r2SCAN+U shifted to the HSE06 gap run on Cr₃CoNa₃O₈ (R-3m) finished: long-wavelength refractive index = 2.17, high-frequency dielectric constant = 4.69, refractive index n (λ = 589 nm) = 2.44, birefringence in the long-wavelength limit = 0.358, Δn(589 nm) = 0.557, direct absorption onset at α = 1 μm⁻¹ = 2.17 eV
r2SCAN shifted to the HSE06 gap run on Ag3PS4 (P-43n) finished: long-wavelength refractive index = 2.54, high-frequency dielectric constant = 6.45, refractive index n (λ = 589 nm) = 2.72, direct absorption onset at α = 1 μm⁻¹ = 2.84 eV, calculated energy difference ΔE (absorption onset minus band gap) = 0.96 eV, direct absorption onset at α = 10 μm⁻¹ = 3.38 eV
r2SCAN shifted to the HSE06 gap run on RhLa₂CaO₆ (P2₁/c) finished: long-wavelength refractive index = 2.36, high-frequency dielectric constant = 5.56, refractive index n (λ = 589 nm) = 1.94, birefringence in the long-wavelength limit = 0.125, Δn(589 nm) = 0.573, direct absorption onset at α = 1 μm⁻¹ = 1.75 eV
r2SCAN shifted to the HSE06 gap run on GeOSe (I212121) finished: long-wavelength refractive index = 2.14, high-frequency dielectric constant = 4.58, refractive index n (λ = 589 nm) = 2.24, birefringence in the long-wavelength limit = 0.225, Δn(589 nm) = 0.280, direct absorption onset at α = 1 μm⁻¹ = 3.38 eV
r2SCAN shifted to the HSE06 gap run on Pa₂SrBa₃O₉ (C2) finished: long-wavelength refractive index = 1.92, high-frequency dielectric constant = 3.69, refractive index n (λ = 589 nm) = 1.95, birefringence in the long-wavelength limit = 0.020, Δn(589 nm) = 0.021, Abbe no. = 42
r2SCAN+rVV10 shifted to the HSE06 gap run on Ca₄PSe₂Br (P2/m) finished: long-wavelength refractive index = 2.33, high-frequency dielectric constant = 5.45, refractive index n (λ = 589 nm) = 2.53, birefringence in the long-wavelength limit = 0.045, Δn(589 nm) = 0.092, direct absorption onset at α = 1 μm⁻¹ = 1.88 eV
r2SCAN+U shifted to the HSE06 gap run on USrTl₂F₈ (Pmmm) finished: long-wavelength refractive index = 1.66, high-frequency dielectric constant = 2.75, refractive index n (λ = 589 nm) = 1.68, birefringence in the long-wavelength limit = 0.022, Δn(589 nm) = 0.026, Abbe no. = 44
r2SCAN+rVV10 shifted to the HSE06 gap run on C₆H₁₆Cl₆N₄O₄Re (P-1) finished: long-wavelength refractive index = 1.80, high-frequency dielectric constant = 3.25, refractive index n (λ = 589 nm) = 1.86, birefringence in the long-wavelength limit = 0.257, Δn(589 nm) = 0.315, Abbe no. = 19
r2SCAN shifted to the HSE06 gap run on NpLaO₂Cl₂ (P4mm) finished: long-wavelength refractive index = 2.03, high-frequency dielectric constant = 4.13, refractive index n (λ = 589 nm) = 2.08, birefringence in the long-wavelength limit = 0.067, Δn(589 nm) = 0.082, Abbe no. = 23
r2SCAN shifted to the HSE06 gap run on Y3Ga5ZrO14 (P321) finished: long-wavelength refractive index = 1.89, high-frequency dielectric constant = 3.57, refractive index n (λ = 589 nm) = 1.92, birefringence in the long-wavelength limit = 0.050, Δn(589 nm) = 0.053, Abbe no. = 46
r2SCAN+U shifted to the HSE06 gap run on AmMn₂LaO₆ (Pmc2₁) finished: long-wavelength refractive index = 2.41, high-frequency dielectric constant = 5.82, refractive index n (λ = 589 nm) = 2.89, birefringence in the long-wavelength limit = 0.134, Δn(589 nm) = 0.587, direct absorption onset at α = 1 μm⁻¹ = 2.07 eV
r2SCAN+rVV10 shifted to the HSE06 gap run on ZrHgI₂ (R3m) finished: long-wavelength refractive index = 3.08, high-frequency dielectric constant = 9.47, refractive index n (λ = 589 nm) = 3.49, birefringence in the long-wavelength limit = 0.625, Δn(589 nm) = 1.385, direct absorption onset at α = 1 μm⁻¹ = 1.65 eV
r2SCAN shifted to the HSE06 gap with spin–orbit coupling run on AgBi5S8 (F-43m) finished: long-wavelength refractive index = 3.33, high-frequency dielectric constant = 11.1, refractive index n (λ = 589 nm) = 3.87, direct absorption onset at α = 1 μm⁻¹ = 1.64 eV, calculated energy difference ΔE (absorption onset minus band gap) = 0.12 eV, direct absorption onset at α = 10 μm⁻¹ = 1.81 eV
r2SCAN shifted to the HSE06 gap run on SnPbMg₂Cs₄ (Amm2) finished: long-wavelength refractive index = 3.25, high-frequency dielectric constant = 10.6, refractive index n (λ = 589 nm) = 2.91, birefringence in the long-wavelength limit = 0.620, Δn(589 nm) = 1.205, direct absorption onset at α = 1 μm⁻¹ = 0.94 eV
r2SCAN+rVV10 shifted to the HSE06 gap run on MgKRbCl₄ (I4mm) finished: long-wavelength refractive index = 1.62, high-frequency dielectric constant = 2.62, refractive index n (λ = 589 nm) = 1.64, birefringence in the long-wavelength limit = 0.002, Δn(589 nm) = 0.002, Abbe no. = 51
r2SCAN+rVV10 shifted to the HSE06 gap run on In₃Y₂NdSe₆ (C2/m) finished: long-wavelength refractive index = 2.91, high-frequency dielectric constant = 8.47, refractive index n (λ = 589 nm) = 3.41, birefringence in the long-wavelength limit = 0.165, Δn(589 nm) = 0.410, direct absorption onset at α = 1 μm⁻¹ = 2.11 eV
r2SCAN shifted to the HSE06 gap with spin–orbit coupling run on ZrBi₂CaO₆ (R3) finished: long-wavelength refractive index = 2.27, high-frequency dielectric constant = 5.14, refractive index n (λ = 589 nm) = 2.37, birefringence in the long-wavelength limit = 0.064, Δn(589 nm) = 0.083, Abbe no. = 16
r2SCAN+rVV10 shifted to the HSE06 gap run on ThCs₂Cl₈ (C2/m) finished: long-wavelength refractive index = 1.71, high-frequency dielectric constant = 2.92, refractive index n (λ = 589 nm) = 1.74, birefringence in the long-wavelength limit = 0.248, Δn(589 nm) = 0.290, Abbe no. = 28
r2SCAN+rVV10 shifted to the HSE06 gap run on LiCl·2H2O (P21/c) finished: long-wavelength refractive index = 1.57, high-frequency dielectric constant = 2.47, refractive index n (λ = 589 nm) = 1.59, birefringence in the long-wavelength limit = 0.004, Δn(589 nm) = 0.004, Abbe no. = 59
r2SCAN+rVV10 shifted to the HSE06 gap run on AlInCs₂Se₄ (C2) finished: long-wavelength refractive index = 2.08, high-frequency dielectric constant = 4.34, refractive index n (λ = 589 nm) = 2.18, birefringence in the long-wavelength limit = 0.116, Δn(589 nm) = 0.130, Abbe no. = 16
r2SCAN+rVV10 shifted to the HSE06 gap run on Ca₃Bi₂ (calcium bismuthide) (R-3c) finished: long-wavelength refractive index = 2.96, high-frequency dielectric constant = 8.77, refractive index n (λ = 589 nm) = 4.31, birefringence in the long-wavelength limit = 0.071, Δn(589 nm) = 0.503, direct absorption onset at α = 1 μm⁻¹ = 1.40 eV
r2SCAN+U+rVV10 shifted to the HSE06 gap run on VNaK₃Br₆ (R-3m) finished: long-wavelength refractive index = 1.68, high-frequency dielectric constant = 2.84, refractive index n (λ = 589 nm) = 1.71, birefringence in the long-wavelength limit = 0.001, Δn(589 nm) = 0.002, Abbe no. = 33
r2SCAN shifted to the HSE06 gap run on AgCs₃F₅ (P4/mbm) finished: long-wavelength refractive index = 1.57, high-frequency dielectric constant = 2.45, refractive index n (λ = 589 nm) = 1.59, birefringence in the long-wavelength limit = 0.025, Δn(589 nm) = 0.031, Abbe no. = 38
r2SCAN shifted to the HSE06 gap run on SnTlSrNa (F-43m) finished: long-wavelength refractive index = 8.80, high-frequency dielectric constant = 77.5, refractive index n (λ = 589 nm) = 0.85, direct absorption onset at α = 1 μm⁻¹ = 0.55 eV, calculated energy difference ΔE (absorption onset minus band gap) = 0.19 eV, direct absorption onset at α = 10 μm⁻¹ = 0.65 eV